Calculated properties

- SiH4* → SiH3* + H* on Ru(0001) precovered with 6.9 Cl/nm², 1.02 nm² cell: harmonic transition-state theory on r2SCAN+rVV10//rev-vdW-DF2 (remark: the same calculation in rev-vdW-DF2 missed its lab check on clean surfaces' barriers; it may split as it lands) log10 of the forward rate constant in s⁻¹ (200 °C) 11.3, log10 of the forward rate constant in s⁻¹ (300 °C) 11.6, log10 of the forward rate constant in s⁻¹ (400 °C) 11.8
- reaction AlH3(N(CH3)3)* → AlH2(N(CH3)3)* + H* on Al/Sc-terminated Al3Sc(111) precovered with 5.2 I per nm², 1.16 nm² cell: harmonic transition-state theory on optB88-vdW//rev-vdW-DF2 (remark: the same calculation in rev-vdW-DF2 missed its lab check on clean surfaces' barriers; the layer rearranges into a higher form than its reference, and a lower one may exist; may be too fast, as any rise to the separated fragments isn't counted) log10 of the forward rate constant in s⁻¹ (200 °C) 10.8, log10 of the forward rate constant in s⁻¹ (300 °C) 11.0, log10 of the forward rate constant in s⁻¹ (400 °C) 11.2
- surface reaction CCHCC_ads → CHC_ads + C2_ads over Ir(100): harmonic transition-state theory on RPBE//rev-vdW-DF2 log10 of the forward rate constant in s⁻¹ (200 °C) -1.8, log10 of the forward rate constant in s⁻¹ (300 °C) 0.9, log10 of the forward rate constant in s⁻¹ (400 °C) 2.8, log10 of the backward rate constant in s⁻¹ (300 °C, per site at unit coverages) 1.0
- dissociation of adsorbed HCOOH into adsorbed COOH and H on C6H6-precovered Mo(110) (1.7 C6H6 per nm²), 1.75 nm² cell: harmonic transition-state theory on r2SCAN+rVV10//rev-vdW-DF2 (remark: the same calculation in rev-vdW-DF2 missed its lab check on clean surfaces' barriers; the barrier may be too high, as the path starts above the reactants' lowest state) log10 of the forward rate constant in s⁻¹ (200 °C) 11.0, log10 of the forward rate constant in s⁻¹ (300 °C) 11.4, log10 of the forward rate constant in s⁻¹ (400 °C) 11.8, log10 of the backward rate constant in s⁻¹ (300 °C, per site at unit coverages) 5.0
- reaction Al(N(CH3)2)3* → Al(N(CH3)2)2* + N(CH3)2* on Al-terminated θ-CuAl2(001) precovered with 2.2 hfac per nm², 1.83 nm² cell, hfac: hexafluoroacetylacetonate: harmonic transition-state theory on optB88-vdW//rev-vdW-DF2 (remark: the same calculation in rev-vdW-DF2 missed its lab check on clean surfaces' barriers; the surface itself rearranges; the layer rearranges into a higher form than its reference, and a lower one may exist; the layer has a lower arrangement that the search missed; the search may have missed a lower arrangement of the layer; may be too fast, as any rise to the separated fragments isn't counted) log10 of the forward rate constant in s⁻¹ (200 °C) -5.6, log10 of the forward rate constant in s⁻¹ (300 °C) -2.4, log10 of the forward rate constant in s⁻¹ (400 °C) -0.2
- reaction Al(Cp)* → Al* + (Cp)* on Al-terminated NiAl(100): harmonic transition-state theory on optB88-vdW//rev-vdW-DF2 (remark: the same calculation in rev-vdW-DF2 missed its lab check on barriers; an adsorbate's ring lies on the surface, and has nearly left its metal; the barrier may be far too high, as the path may not begin at the reactant's lowest pose) log10 of the forward rate constant in s⁻¹ (200 °C) 6.8, log10 of the forward rate constant in s⁻¹ (300 °C) 8.0, log10 of the forward rate constant in s⁻¹ (400 °C) 8.8
- SiH3CH3* → CH3* + SiH3* on silicon-terminated tetragonal MoSi2(112) with 4.0 preadsorbed PF3/nm², 1.24 nm² cell: harmonic transition-state theory on rev-vdW-DF2 (remark: this method missed its lab check on clean surfaces' barriers; the surface itself rearranges; the layer rearranges into a lower form than its reference; the layer has a lower arrangement that the search missed; counts from the reactant's rearranged layer; the top may be too high, as its layer is in a higher form than the reactant's; the search may have missed a lower arrangement of the layer; only an estimate, as no saddle converged) log10 of the forward rate constant in s⁻¹ (200 °C) -10.5, log10 of the forward rate constant in s⁻¹ (300 °C) -6.6, log10 of the forward rate constant in s⁻¹ (400 °C) -3.9
- reaction Al(CH3CH(CH2)CH3)(hfac)* → Al(CH3CH(CH2)CH3)* + hfac* on Al/Cu-terminated η2-CuAl(001) (axes b < c < a), hfac: hexafluoroacetylacetonate: harmonic transition-state theory on rev-vdW-DF2 (remark: this method missed its lab check on barriers; a lower path, on which other bonds change too, may exist; further bonds break past the saddle) log10 of the forward rate constant in s⁻¹ (200 °C) -5.3, log10 of the forward rate constant in s⁻¹ (300 °C) -1.9, log10 of the forward rate constant in s⁻¹ (400 °C) 0.5, log10 of the backward rate constant in s⁻¹ (300 °C, per site at unit coverages) 7.9
- the reaction CH3NH* → CH3* + NH* on Al/Ru-terminated RuAl(110): harmonic transition-state theory on rev-vdW-DF2 (remark: this method missed its lab check on barriers) log10 of the forward rate constant in s⁻¹ (200 °C) 0.2, log10 of the forward rate constant in s⁻¹ (300 °C) 2.5, log10 of the forward rate constant in s⁻¹ (400 °C) 4.1, log10 of the backward rate constant in s⁻¹ (300 °C, per site at unit coverages) -3.6
- CH2CH_ads → C2H2_ads + H_ads on aluminum-terminated Ni2Al3(10-11): harmonic transition-state theory on RPBE//rev-vdW-DF2 log10 of the forward rate constant in s⁻¹ (200 °C) 7.1, log10 of the forward rate constant in s⁻¹ (300 °C) 8.1, log10 of the forward rate constant in s⁻¹ (400 °C) 8.9, log10 of the backward rate constant in s⁻¹ (300 °C, per site at unit coverages) 4.4
- removal of the CH3CH(CH3)NCHCHNC(CH3)CH3 ligand from adsorbed Ni(CH3CH(CH3)NCHCHNC(CH3)CH3) on Ni(111) to form Ni* + CH3CH(CH3)NCHCHNC(CH3)CH3*: harmonic transition-state theory on r2SCAN+rVV10//rev-vdW-DF2 (remark: the same calculation in rev-vdW-DF2 missed its lab check on barriers; DFT didn't follow the whole path) log10 of the forward rate constant in s⁻¹ (200 °C) 1.9, log10 of the forward rate constant in s⁻¹ (300 °C) 3.6, log10 of the forward rate constant in s⁻¹ (400 °C) 4.7, log10 of the backward rate constant in s⁻¹ (300 °C, per site at unit coverages) 6.5
- elementary step SiFCH3* → CH3* + SiF* on CoSi2(110) with mixed Co/Si termination: harmonic transition-state theory on rev-vdW-DF2 (remark: this method missed its lab check on barriers) log10 of the forward rate constant in s⁻¹ (200 °C) 2.6, log10 of the forward rate constant in s⁻¹ (300 °C) 4.3, log10 of the forward rate constant in s⁻¹ (400 °C) 5.4, log10 of the backward rate constant in s⁻¹ (300 °C, per site at unit coverages) 3.4
- reaction Ti(CH3)Cp2* → Ti(CH3)(Cp)* + (Cp)* on Si/Ti-terminated Ti5Si3(0001): harmonic transition-state theory on r2SCAN+rVV10//rev-vdW-DF2 (remark: the same calculation in rev-vdW-DF2 missed its lab check on barriers; run without spin, with rev-vdW-DF2's change with spin added; the program warned about an electronic state; an adsorbate's ring lies on the surface, and has nearly left its metal; an earlier saddle may be higher) log10 of the forward rate constant in s⁻¹ (200 °C) 4.4, log10 of the forward rate constant in s⁻¹ (300 °C) 5.8, log10 of the forward rate constant in s⁻¹ (400 °C) 6.9
- reaction Rh(EtCp)(cod)* + O* → Rh(cyclo[C(CHCH3)CHCHCHCH])(cod)* + OH* on Rh(211) precovered with 7.9 O per nm², 1.78 nm² cell, cod: 1,5-cyclooctadiene: harmonic transition-state theory on optB88-vdW//rev-vdW-DF2 (remark: the same calculation in rev-vdW-DF2 missed its lab check on clean surfaces' barriers; the layer rearranges into a higher form than its reference, and a lower one may exist; may be too fast, as any rise to the separated fragments isn't counted) log10 of the forward rate constant in s⁻¹ (200 °C, per site at unit coverages) -2.4, log10 of the forward rate constant in s⁻¹ (300 °C, per site at unit coverages) 0.1, log10 of the forward rate constant in s⁻¹ (400 °C, per site at unit coverages) 1.9
- dissociation of adsorbed SiCl4 into SiCl3* and Cl* on Si-terminated NiSi2(111) bearing 3.5 CH3 per nm², 1.15 nm² cell: harmonic transition-state theory on RPBE//rev-vdW-DF2 (remark: the saddle is mainly another motion than the bond's breaking; the reactant is unbound in this method, so this means little) log10 of the forward rate constant in s⁻¹ (200 °C) -3.4, log10 of the forward rate constant in s⁻¹ (300 °C) -0.7, log10 of the forward rate constant in s⁻¹ (400 °C) 1.2
- the reaction AlH(CH3)2* → Al(CH3)2* + H* on Al/Rh-terminated RhAl(110) precovered with 15.8 Al per nm², 1.01 nm² cell: harmonic transition-state theory on RPBE//rev-vdW-DF2 (remark: the surface itself rearranges) log10 of the forward rate constant in s⁻¹ (200 °C) 10.3, log10 of the forward rate constant in s⁻¹ (300 °C) 10.9, log10 of the forward rate constant in s⁻¹ (400 °C) 11.2, log10 of the backward rate constant in s⁻¹ (300 °C, per site at unit coverages) 12.5, log10 of the reaction probability per collision from the gas (300 °C) -0.2
- the reaction TaI2* → TaI* + I* on Al-terminated Al3Ta(110) precovered with 9.3 C per nm², 1.4 nm² cell: harmonic transition-state theory on RPBE//rev-vdW-DF2 (remark: the surface itself rearranges; the layer rearranges into a lower form than its reference; a pose with a barely broken bond is lower; an adsorbed state may be short-lived; the layer has a lower arrangement that the search missed; counts from the reactant's rearranged layer; the top may be too high, as its layer is in a higher form than the reactant's; the search may have missed a lower arrangement of the layer; may include a further rebuilding of the surface) log10 of the forward rate constant in s⁻¹ (200 °C) 9.1, log10 of the forward rate constant in s⁻¹ (300 °C) 9.7, log10 of the forward rate constant in s⁻¹ (400 °C) 10.0
- the reaction TaCp(NH)* → Ta(NH)* + (Cp)* on N-terminated ε-TaN(10-11): harmonic transition-state theory on RPBE//rev-vdW-DF2 (remark: the saddle has no imaginary mode on a rigid slab; a much lower path may exist) log10 of the forward rate constant in s⁻¹ (200 °C) -19.8, log10 of the forward rate constant in s⁻¹ (300 °C) -14.3, log10 of the forward rate constant in s⁻¹ (400 °C) -10.4, log10 of the backward rate constant in s⁻¹ (300 °C, per site at unit coverages) -2.7
- the reaction Mo((CH3)3CN)2* → Mo(CH3C(CH2)(CH3)N)((CH3)3CN)* + H* on Si-terminated Mo5Si3(110): harmonic transition-state theory on r2SCAN+rVV10//rev-vdW-DF2 (remark: the same calculation in rev-vdW-DF2 missed its lab check on barriers) log10 of the forward rate constant in s⁻¹ (200 °C) -3.0, log10 of the forward rate constant in s⁻¹ (300 °C) -0.2, log10 of the forward rate constant in s⁻¹ (400 °C) 1.7, log10 of the backward rate constant in s⁻¹ (300 °C, per site at unit coverages) -6.8
- reaction H2* + Cl* → HCl* + H* on Al-terminated γ-TiAl(110) precovered with 11.0 Cl per nm², 1.37 nm² cell: harmonic transition-state theory on RPBE//rev-vdW-DF2 (remark: the surface itself rearranges; the layer rearranges into a lower form than its reference; the layer has a lower arrangement that the search missed; the barrier may be too high, as the path starts above the reactants' lowest state; may include a further rebuilding of the surface; the layer is metastable) log10 of the forward rate constant in s⁻¹ (200 °C, per site at unit coverages) -25.7, log10 of the forward rate constant in s⁻¹ (300 °C, per site at unit coverages) -19.5, log10 of the forward rate constant in s⁻¹ (400 °C, per site at unit coverages) -15.2
- the reaction NH3* + O* → NH2* + OH* on Al-terminated D023-ZrAl3(110): harmonic transition-state theory on rev-vdW-DF2 (remark: this method missed its lab check on barriers; the barrier may be too low, as DFT didn't follow the whole path) log10 of the forward rate constant in s⁻¹ (200 °C, per site at unit coverages) 4.9, log10 of the forward rate constant in s⁻¹ (300 °C, per site at unit coverages) 6.0, log10 of the forward rate constant in s⁻¹ (400 °C, per site at unit coverages) 6.8, log10 of the backward rate constant in s⁻¹ (300 °C, per site at unit coverages) 3.5
- SiH3CH3* dissociation to CH3* and SiH3* on the Si-terminated Mo3Si(110) surface at a precoverage of 7.4 Br nm⁻², 1.35 nm² cell: harmonic transition-state theory on RPBE//rev-vdW-DF2 (remark: the reactant is unbound in this method, so this means little) log10 of the forward rate constant in s⁻¹ (200 °C) -16.1, log10 of the forward rate constant in s⁻¹ (300 °C) -11.6, log10 of the forward rate constant in s⁻¹ (400 °C) -8.4
- surface reaction Si3H8* → SiH3SiHSiH3* + H* over MnP-structured RhSi(011), Si-terminated, axes b < a < c, with a preadsorbed F density of 10.1 per nm², 1.58 nm² cell: harmonic transition-state theory on r2SCAN+rVV10//rev-vdW-DF2 (remark: the same calculation in rev-vdW-DF2 missed its lab check on clean surfaces' barriers; the surface itself rearranges; the layer rearranges into a lower form than its reference; the layer has a lower arrangement that the search missed; counts from the reactant's rearranged layer; the top may be too high, as its layer is in a higher form than the reactant's; may include a further rebuilding of the surface; DFT didn't follow the whole path) log10 of the forward rate constant in s⁻¹ (200 °C) 11.3, log10 of the forward rate constant in s⁻¹ (300 °C) 11.6, log10 of the forward rate constant in s⁻¹ (400 °C) 11.8
- surface reaction SiH2CH3_ads → CH3_ads + SiH2_ads over Pt(111): harmonic transition-state theory on rev-vdW-DF2 (remark: this method missed its lab check on barriers; the path may rise further; only an estimate, as no saddle converged; further bonds break past the saddle) log10 of the forward rate constant in s⁻¹ (200 °C) 11.9, log10 of the forward rate constant in s⁻¹ (300 °C) 11.9, log10 of the forward rate constant in s⁻¹ (400 °C) 11.9, log10 of the backward rate constant in s⁻¹ (300 °C, per site at unit coverages) 7.2
- reaction SiH2I2* → SiH2I* + I* on Co/Si-terminated CoSi(100) precovered with 1.9 (EtCp) per nm², 1.56 nm² cell: harmonic transition-state theory on optB88-vdW//rev-vdW-DF2 (remark: the same calculation in rev-vdW-DF2 missed its lab check on clean surfaces' barriers; it may split as it lands; the barrier may be too low, as DFT didn't follow the whole path) log10 of the forward rate constant in s⁻¹ (200 °C) 5.5, log10 of the forward rate constant in s⁻¹ (300 °C) 6.8, log10 of the forward rate constant in s⁻¹ (400 °C) 7.7